{"formula": "TaFe₂Pd₈ intermetallic", "sg": "C2/m", "xc": "r2SCAN with spin–orbit coupling", "magnetic anisotropy constant [MJ/m³]": 0.095, "magnetic anisotropy energy [meV per magnetic atom]": 0.048, "magnetic anisotropy field [T]": 0.44, "magnetic hardness parameter": 0.63, "bound on the energy product [kJ/m³]": 59}
{"formula": "barium scandium niobium oxide Ba₃Sc₂NbO₉", "sg": "P-3m1", "xc": "DFT (r2SCAN)", "spin wave stiffness [meV Å²]": 715, "exchange stiffness [pJ/m]": 1.3}
{"formula": "iridium molybdenum selenide IrMoSe₄", "sg": "P1", "xc": "r2SCAN+rVV10", "bulk over shear modulus": 1.84, "longitudinal sound speed [km/s]": 3.25, "transverse sound speed [km/s]": 1.82, "mean sound speed [km/s]": 2.03, "Debye temperature [K]": 217, "minimum lattice thermal conductivity [W/(m K)]": 0.50}
{"formula": "Ti₂Ni₂IrPtGa₂", "sg": "Pm", "xc": "DFT (r2SCAN)", "formation energy [eV per atom]": -0.71}
{"formula": "barium zirconium nitride BaZrN₂", "sg": "P4/nmm", "xc": "HSE06 with spin–orbit coupling", "undoped Seebeck coefficient (900 K) [μV/K]": -448}
{"formula": "LuN", "sg": "Fm-3m", "case": "electrons", "xc": "HSE06 with spin–orbit coupling", "Seebeck coefficient at 300 K (doping 1e+18 per cm³) [μV/K]": -422, "Seebeck coefficient at 300 K (doping 1e+19 per cm³) [μV/K]": -230, "Seebeck coefficient at 300 K (doping 1e+20 per cm³) [μV/K]": -78}
{"formula": "BaIrSi", "sg": "P4/nmm", "xc": "r2SCAN+rVV10", "states at the Fermi level [per eV per atom]": 0.44}
{"formula": "lanthanum zirconium oxide La₂Zr₂O₇", "sg": "Cmc2₁", "xc": "GW (G0W0 from r2SCAN)", "calculated least direct gap [eV]": 5.78, "calculated band gap with spin-orbit coupling [eV]": 5.77, "calculated least direct gap with spin-orbit coupling [eV]": 5.77}
{"formula": "lanthanum yttrium oxide LaY₇O₁₂", "sg": "C2/c", "case": "Ni substituting for Y (NiY), site 8f at 0.22 0.25 0.72", "xc": "r2SCAN with HSE06 band edges", "remark": "further charges may be stable", "transition level above valence band (+3/+2) [eV]": 0.51}
{"formula": "sodium zinc vanadium fluoride NaZnVF₆", "sg": "P-31c", "xc": "r2SCAN with spin–orbit coupling", "magnetic anisotropy constant [MJ/m³]": -0.18, "magnetic anisotropy energy [meV per magnetic atom]": -0.13}
{"formula": "KCdAu3(CN)6", "sg": "P312", "xc": "DFT (r2SCAN)", "field gradient Vzz (Au) [×10²¹ V/m²]": -86.3, "field gradient's asymmetry (Au)": 0.06, "quadrupole coupling size (Au) [MHz]": 1141, "highest NQR line (Au) [MHz]": 571, "field gradient Vzz (C) [×10²¹ V/m²]": -6.09}
{"formula": "Al(OH)₃", "sg": "P2₁2₁2₁", "case": "at 300 K", "xc": "DFT (r2SCAN)", "lattice thermal conductivity [W/(m K)]": 17, "isotopically pure lattice thermal conductivity [W/(m K)]": 17, "heat capacity weighted anharmonic linewidth percent of frequency": 1.2, "expt.": "Al(OH)3 (gibbsite, P21/c): thermal conductivity = 2.6 W/(m K) (polycrystal, 298 K)"}